Compound & Symmetry & System & Theory & Surface formation energy [J/m2] \\
\hline
PbAl$_3$CdAs$_5$ & P1 & (232)-oriented surface & r2SCAN & 0.70 \\